Calculated properties

Zr4NiZn (space group P4/mcc) by r2SCAN => rigidity modulus 11 GPa, Young modulus 32 GPa
Ti₄Co₇Si₆ (space group Im-3m, no. 229) by r2SCAN => rigidity modulus 131 GPa, Young modulus 325 GPa
Ni₂CuSi₄ (space group R-3m, no. 166) by r2SCAN => rigidity modulus 67 GPa, Young modulus 174 GPa
MnCr2Se4 (space group C2/m) by r2SCAN => rigidity modulus 36 GPa, Young modulus 91 GPa
MnNiAs (space group P-62m, no. 189) by r2SCAN => rigidity modulus 52 GPa, Young modulus 136 GPa
NaCl-type DySb by r2SCAN => rigidity modulus 42 GPa, Young modulus 103 GPa
BeZnSi2P4 (space group I-4) by r2SCAN => rigidity modulus 67 GPa, Young modulus 164 GPa
Zr₂RuGa₃ (space group Pm, no. 6) by r2SCAN => rigidity modulus 49 GPa, Young modulus 130 GPa
Sc₄Bi₃Te (space group Cmmm, no. 65) by r2SCAN+rVV10 => rigidity modulus 40 GPa, Young modulus 99 GPa
Li₂LaNb₂O₇ (space group I4/mmm, no. 139) by r2SCAN => rigidity modulus 69 GPa, Young modulus 171 GPa
BaSn2S5 (space group Pccn) by r2SCAN => rigidity modulus 19 GPa, Young modulus 47 GPa
Ca3La3Au4 (space group Amm2) by r2SCAN => rigidity modulus 11 GPa, Young modulus 31 GPa
Nb3C2 (space group Fddd) by r2SCAN+rVV10 => rigidity modulus 122 GPa, Young modulus 313 GPa
Sc₂TiGeN₂ (space group P6₃/mmc, no. 194) by r2SCAN => rigidity modulus 113 GPa, Young modulus 275 GPa
CaGa₉ZrO₁₅(BO₃) (space group P6₃/m, no. 176) by r2SCAN => rigidity modulus 90 GPa, Young modulus 236 GPa
Zr₅CrSb₂ (space group I4/mcm, no. 140) by r2SCAN => rigidity modulus 56 GPa, Young modulus 144 GPa
PdAs₃ (space group Im-3, no. 204) by r2SCAN => rigidity modulus 39 GPa, Young modulus 103 GPa
Sc₃P₂ (space group Pnma, no. 62) by r2SCAN => rigidity modulus 64 GPa, Young modulus 158 GPa
Ca₂P₆O₁₇ (space group P2₁, no. 4) by r2SCAN+rVV10 => rigidity modulus 31 GPa, Young modulus 76 GPa
KCu₃As₂ (space group C2/m, no. 12) by r2SCAN+rVV10 => rigidity modulus 30 GPa, Young modulus 77 GPa
Ag₃FeV₂O₈ (space group C2/c, no. 15) by r2SCAN+U => rigidity modulus 22 GPa, Young modulus 61 GPa
Nb₂CuAl₃ (space group R-3m, no. 166) by r2SCAN => rigidity modulus 126 GPa, Young modulus 301 GPa
Cu2GeTe2Se (space group Imm2) by r2SCAN => rigidity modulus 25 GPa, Young modulus 67 GPa
PtGaGe (space group F-43m, no. 216) by r2SCAN => rigidity modulus 22 GPa, Young modulus 61 GPa
HfNbFe₄ (space group F-43m, no. 216) by r2SCAN => rigidity modulus 95 GPa, Young modulus 239 GPa
alpha-quartz SiO₂ by r2SCAN => rigidity modulus 44 GPa, Young modulus 96 GPa; vs expt.: shear modulus 45 GPa (quartz, isotropic polycrystalline average), Young's modulus 75.8 GPa (quartz, single crystal, whisker, 2-10 micron)
K₂AuBi (space group Cmcm, no. 63) by r2SCAN+rVV10 => rigidity modulus 8 GPa, Young modulus 22 GPa
Y₅BS₄ (space group I4/m, no. 87) by r2SCAN => rigidity modulus 64 GPa, Young modulus 156 GPa
YGe₃ (space group Cmcm, no. 63) by r2SCAN => rigidity modulus 58 GPa, Young modulus 140 GPa
Cu2ZnSiTeS3 (space group Cm) by r2SCAN+rVV10 => rigidity modulus 34 GPa, Young modulus 90 GPa
YMg₄Pd (space group Cmcm, no. 63) by r2SCAN => rigidity modulus 22 GPa, Young modulus 57 GPa
SrPtZn (space group Pnma, no. 62) by r2SCAN => rigidity modulus 30 GPa, Young modulus 79 GPa